Simulation summary

| Crystal | Case | Functional | Remark | Result |
|---|---|---|---|---|
| one F atom on free-standing graphene with a divacancy rebuilt as three pentagons and three heptagons | transition-state structure for through-plane transport | rev-vdW-DF2 on r2SCAN+rVV10 geometries | bonds of the sheet break open; the spin state depends on the k-mesh | net spin magnetisation 0.00 μ_B |
| one Cl atom on free-standing monolayer h-BN with a four-atom hole (one N and its three neighbours) whose 6 rim atoms are replaced by O | where it lands | rev-vdW-DF2 on r2SCAN+rVV10 geometries | - | net spin magnetisation 1 μ_B |
| interstitial H near the interface of non-crystalline SiO2 on β-Ga2O3(-201) | 5.2 Å into the β-Ga2O3 from interface 2, bonded to 1 O at charge +1, bonded to 2 Ga at charge -1 | HSE06 | one site in one model | net magnetic moment (spin only) in charge state +1 0.00 μ_B; shortest bond distance from the H atom, to a neighbouring O, charge state +1 0.963 Å; IAO atomic charge of H for the defect in charge state +1 0.38 e |
| N_Si–H complex near the Si(001)/HfO2 interface | distance from interface 1 1.8 Å, within Si, upper (001) face adjoining HfO2 | HSE06 | one site in one model; the passivant doesn't stay bonded at the defect | net magnetic moment (spin only) in charge state +2 0.00 μ_B |
| an O vacancy with added 2 H near the interface of amorphous La2O3 on amorphous SiO2 | 1.6 Å into the amorphous SiO2 from interface 1 | HSE06 | one site in one model | net magnetic moment (spin only) in charge state +1 1 μ_B; largest local magnetic moment by Hirshfeld analysis, on Si, charge state +1 0.67 μ_B |
| an O vacancy with added 2 H near the interface of orthorhombic Hf0.5Zr0.5O2(100) on amorphous Al2O3 | 0.0 Å into the amorphous Al2O3 from interface 1 | HSE06 | one site in one model | net magnetic moment (spin only) in charge state +2 0.00 μ_B |
| an O vacancy with added H and OH near the interface of SiO2 on Si0.5Ge0.5(001) strained to Si | 0.3 Å into the Si0.5Ge0.5 from interface 1 | HSE06 | one site in one model | net magnetic moment (spin only) in charge state 0 0.00 μ_B |
| a C dangling bond (backed by three Si) with B in place of the C near the interface of Al2O3 on 4H-SiC(0001) | 1.1 Å into the 4H-SiC from interface 2, the C face, (000-1), of 4H-SiC against Al2O3 | HSE06 | one site in one model | net magnetic moment (spin only) in charge state 0 0.00 μ_B; shortest bond distance from the B atom, to a neighbouring Si, charge state 0 1.920 Å; IAO atomic charge of B for the defect in charge state 0 -0.57 e |
| single chlorine atom on a pristine suspended graphene membrane | transition-state structure for through-plane transport | RPBE-D3(0) on r2SCAN+rVV10 geometries | bonds of the sheet break open | net spin magnetisation 1 μ_B |
| Hf-site In near the a-HfO2/a-In2O3 interface | 1.3 Å from interface 1 in a-HfO2, coordinated by 6 O | HSE06 | one site in one model | net magnetic moment (spin only) in charge state -1 0.00 μ_B; shortest bond distance from the In atom, to a neighbouring O, charge state -1 2.077 Å; IAO atomic charge of In for the defect in charge state -1 1.16 e |
| an O vacancy near the interface of amorphous Al2O3 on SnO(001) | 6.1 Å into the amorphous Al2O3 from interface 2, at a site bonded to 3 Al | HSE06+D3(BJ) | one site in one model | net magnetic moment (spin only) in charge state 0 0.00 μ_B; nearest Al–Al spacing across the vacancy for q = 0 2.58 Å |
| O atom in an interstitial position near the boundary between monoclinic ZrO2(001) and amorphous SiO2 | 2.4 Å into the monoclinic ZrO2 from interface 1, bonded to 1 O at charge +2, bonded to 1 Si + 1 Zr at charge -2 | HSE06 | one site in one model; the defect moves or rebonds away from this site | net magnetic moment (spin only) in charge state -1 1 μ_B; shortest bond distance from the O atom, to a neighbouring Si, charge state -1 1.582 Å; IAO atomic charge of O for the defect in charge state -1 -0.87 e; largest local magnetic moment by Hirshfeld analysis, on O, charge state -1 0.51 μ_B |
| N on O's site near the interface of amorphous Al2O3 on amorphous In3GaZn2O8 | 0.2 Å into the amorphous Al2O3 from interface 1, at a site bonded to 3 Al | HSE06 | one site in one model | net magnetic moment (spin only) in charge state +2 1 μ_B; shortest bond distance from the N atom, to a neighbouring O, charge state +2 1.386 Å; IAO atomic charge of N for the defect in charge state +2 -0.33 e; largest local magnetic moment by Hirshfeld analysis, on N, charge state +2 0.65 μ_B |
| V_Ga near the interface of pseudomorphic In0.5Ga0.5As on InP(001) | In0.5Ga0.5As side of interface 1, depth 2.3 Å, 4 As first neighbours | HSE06 | one site in one model | net magnetic moment (spin only) in charge state -2 1 μ_B; nearest As–As spacing across the vacancy for q = -2 3.37 Å; largest local magnetic moment by Hirshfeld analysis, on As, charge state -2 0.25 μ_B |
| vacant O site near the boundary between non-crystalline Y2O3 and non-crystalline SiO2 | 5.3 Å from interface 1 in a-Y2O3, coordinated by 3 Y | HSE06 | one site in one model | net magnetic moment (spin only) in charge state +1 1 μ_B; nearest Y–Y spacing across the vacancy for q = +1 3.59 Å; largest local magnetic moment by Hirshfeld analysis, on Y, charge state +1 0.26 μ_B |
| a Si dangling bond (backed by three Si) with P in place of the Si near the interface of nitrided SiO2 on Si(001) | 1.4 Å into the Si from interface 1 | HSE06 | one site in one model | net magnetic moment (spin only) in charge state 0 0.00 μ_B; shortest bond distance from the P atom, to a neighbouring Si, charge state 0 2.288 Å; IAO atomic charge of P for the defect in charge state 0 -0.26 e |